DFT results

r²SCAN+rVV10 predicts that MoPt<sub>2</sub>Se<sub>5</sub>Te (Cm) has a lattice parameter a of 6.165 Å, a cell parameter along the b axis of 11.13 Å, a cell length c of 6.422 Å, a density of 8.023 g/cm3, an average distance from each atom to its closest neighbor of 2.482 Å and a conventional-cell β of 108.7 deg.